Calculated properties

PBE run on Al5PAs3Sb in Imm2, (010) surface, 4.1 Å film finished: surface energy per unit area = 0.55 J/m²
PBEsol run on S4SnZr, sheet finished: electron affinity χ = 6.34 eV
WC run on lutetium oxide (Lu2O3), (0001) film, roughly 12 Å in thickness, outermost O sites occupied by Se finished: calculated band-gap energy = 0.99 eV
PBEsol run on LuLaB8 in Pmc21 finished: E_f = -0.58 eV per atom
PBEsol run on zinc indium telluride (ZnIn2Te4) in I-42m, No. 121 finished: average volume per atom = 33.0 Å³/atom
PBEsol run on (110)-oriented cubic gallium phosphide surface, 5.8 Å thick finished: average nearest-neighbor distance = 2.337 Å, distance between the top and bottom atomic planes of the slab = 4.269 Å, min. internuclear distance = 2.321 Å
PBEsol run on InGaO3 in R-3, (0001) surface, 14.1 Å film finished: ionization energy = 6.21 eV
SevenNet-0 (machine-learned potential) run on (001)-oriented B20 GeRu surface, 9.8 Å thick finished: surface energy per unit area = 1.18 J/m²
PBEsol run on Pb3SeTe2 in P-3m1, (10-10) surface, 15.5 Å film finished: calculated band-gap energy = 0.53 eV
HSE06@PBE run on (010)-oriented GeN4Si2 surface in P2_1/m, No. 11, 6.0 Å thick finished: calculated min. direct gap = 2.962 eV
SevenNet-l3i5 (machine-learned potential) run on hcp Mg in P63/mmc, Ag substituting for Mg, 1 in 36 finished: substitution energy E_sub = -0.35 eV
PW91 run on CSTl2V in P-6m2, No. 187 (remark: doubtful) finished: net spin moment = 0.17 μ_B/atom
rev-vdW-DF2 run on WMo2Te6 in P3m1, Re substituting for Mo (site 2 of 2), 1 in 8 (remark: doubtful) finished: c = 21.18 Å
r2SCAN run on Cu2Al3 in R-3m finished: electronic density of states near the Fermi level (within about 0.2 eV) = 0.299 states/eV per atom
rVV10 run on WRu3 in P63/mmc, (0001) surface, 8.6 Å film (remark: doubtful: it includes the strain energy of another functional's geometry) finished: surface energy per unit area = 2.72 J/m²
PBEsol run on AlInN4Sc2 in I-4m2, No. 119, substitutional Cd on the Sc site (CdSc) (site 1 of 2), 1/8 substitution finished: calculated occupied-unoccupied gap = 0.000 eV